Calculations on a (110) film of Hf3RuZn2 (about 9 Å thick) with HSE06 hybrid DFT yield a calculated band-gap energy of 0.00 eV.
Calculations on Ga$_{3}$InO$_{16}$V$_{4}$ (#5) with PET-MAD-S 1.6+D3(BJ) (machine-learned potential) yield a largest normal-mode wavenumber at the simulation cell's Brillouin-zone center of 830.8 cm-1 and an enthalpy of mixing ΔH$_{mix}$ from the P2/c end members InVO$_{4}$ and GaVO$_{4}$ of 12.05 meV per atom.
Calculations on S$_{3}$SeTaW (#8) with r2SCAN+D3(BJ)-ATM yield an enthalpy of formation of -1.03 eV atom⁻¹.
With r2SCAN meta-GGA, we obtain for a Ni-on-Ga substitution (Ni$_{\mathrm{Ga}}$) (3-fold site) in iron trigallide (#136) (1 in 24) (remark: doubtful) a cell spin magnetic moment of 5 Bohr magnetons and a largest single-site spin moment (m$_{max}$) of 1.806 Bohr magnetons.
With r2SCAN+rVV10, we obtain for PbGe2Se3 (Cmcm) a D(E) averaged from about 0.4 eV below to about 0.4 eV above E$_{F}$ of 0.120 states/eV per atom.
With r2SCAN meta-GGA, we obtain for a Mg-on-Al substitution (Mg$_{\mathrm{Al}}$) (next to 3 As and 1 P) in Al$_{3}$As$_{5}$In$_{3}$P (#6) (1 in 6) a cell parameter a of 7.226 Å, a unit-cell edge length b of 4.112 Å, a lattice parameter c of 10.24 Å, an average distance from the impurity site to the 4 nearest atoms of 2.576 Å and a ΔV$_{atom}$/V$_{atom}$ of 1.087 %.
Calculations on Mo$_{2}$Sb$_{3}$ (#12) with DFT (PBEsol) yield an enthalpy of formation of -0.03 eV atom⁻¹.
Calculations on the (010) surface of Ca$_{3}$Ge$_{4}$Zn$_{2}$ (#12) (4.2 Å film) with r2SCAN meta-GGA yield a D(E) averaged from about 0.2 eV below to about 0.2 eV above E$_{F}$ of 0.466 states/eV per atom.
Calculations on Al$_{2}$Ga$_{5}$Zn$_{4}$ (#12) with DFT (PBEsol) yield a D(E) averaged from about 0.4 eV below to about 0.4 eV above E$_{F}$ of 0.345 states/eV per atom.
Calculations on Sc3CoZn2 (P4/mmm) with SevenNet-0 (machine-learned potential) yield a min. optical phonon freq. at Γ (imag. as negative) of 66.43 cm-1.
Calculations on the (10$\bar{1}$0) surface of AuO$_{2}$Rh (#194) (13.3 Å film) with r2SCAN meta-GGA yield a surface energy σ of 1.22 J m⁻².
With r2SCAN meta-GGA, we obtain for a neutral Ni monovacancy (V$_{\mathrm{Ni}}$) (site 2 of 2) in GeNi$_{6}$Pt (#187) (24-atom cell) a D(E) averaged from about 0.4 eV below to about 0.4 eV above E$_{F}$ of 1.029 states/eV per atom, a spin polarization P close to the Fermi level of -52.97 %, a cell spin magnetic moment of 10.39 Bohr magnetons and a largest single-site spin moment (m$_{max}$) of 0.629 Bohr magnetons.